First-principles data

Ba2FeSnO6 in P4/mmm
functional: DFT-PBEsol
lattice parameter along the a axis: 4.053 Å
lattice parameter c: 7.977 Å
mass per unit volume: 6.910 g/cc
mean distance to the closest neighbouring atom: 2.126 Å
min. Sn–1NN distance: 2.026 Å
longest Sn bond length in the first coordination shell: 2.120 Å

In2Ga3AlAs6 in Cm, +1% biaxial strain in the (001) plane
functional: DFT-PBEsol
lattice parameter along the a axis: 15.39 Å
lattice constant b: 4.132 Å
lattice parameter c: 9.712 Å
mass per unit volume: 5.122 g/cc
mean distance to the closest neighbouring atom: 2.487 Å
min. In–1NN distance: 2.585 Å

ordered In0.5Al0.5P in P-4m2, No. 115
functional: DFT-PBE
lattice parameter along the a axis: 4.043 Å
lattice parameter c: 5.732 Å
mass per unit volume: 3.611 g/cc
mean distance to the closest neighbouring atom: 2.442 Å

TaTiPd2Si4 in Pm, No. 6, at a pressure of 5 GPa
functional: DFT-PBE
lattice parameter along the a axis: 4.750 Å
lattice constant b: 3.661 Å
lattice parameter c: 6.804 Å
mass per unit volume: 7.777 g/cc
mean distance to the closest neighbouring atom: 2.478 Å
min. Pd–1NN distance: 2.450 Å